{"compound": "clean p(2×2)-reconstructed Si(100) surface with asymmetric dimers", "system": "band of the symmetric C-H stretch of CH3 bonded to N (the higher in wavenumber of 2 such; one mode per cell) at the reacting site after the step Hf(NEtMe)4 → Hf(NEtMe)3* + NEtMe*, 1.2 nm² cell", "method": "rev-vdW-DF2", "remark": "the product may have lower forms", "harmonic wavenumber [1/cm]": 2901}
{"compound": "amorphous SiO2 with 4.1 OH per nm²", "system": "band of the O-H stretch of hydrogen-bonded OH bonded to Si (the lower in wavenumber of 2 such; one mode per cell), 1.5 nm² cell", "method": "DFT-PBEsol", "remark": "such values missed their lab check in r2SCAN+rVV10; one small patch, and a learned potential made the glass", "harmonic wavenumber [1/cm]": 3168}
{"compound": "monoclinic HfO2", "space_group": "P21/c", "system": "W on Hf's site next to interstitial H, charge -1, C1 symmetry, local vibrational mode: the 2nd highest of 2, a bend or wag of H across its bond to W", "method": "DFT-r2SCAN", "harmonic wavenumber [1/cm]": 1223, "ω_harm (defect H → D) [1/cm]": 888}
{"compound": "β-Si3N4(0001) with 6.0 NH2 and 6.0 NH per nm²", "system": "loss peak (mostly the antisymmetric N-H stretch of weakly hydrogen-bonded NH2 bonded to Si) in the infrared difference spectrum (after less before, reacting groups only, field normal to the surface, 20 cm-1 line width) of the step N-H* + SiMe3Cl → N-SiMe2Cl* + CH4, 1.5 nm² cell", "method": "r²SCAN+rVV10", "remark": "such values missed their lab check in r2SCAN+rVV10; the product may have lower forms", "harmonic wavenumber [1/cm]": 3604}
{"compound": "sapphire (aluminium oxide)", "system": "complex formed by a Zn-on-Al substitution and H at an interstitial site, charge 0, C1 symmetry, local vibrational mode: the 2nd highest of 3, a bend or wag of H across its bond to O", "method": "RPBE at r²SCAN's lattice", "harmonic wavenumber [1/cm]": 1265}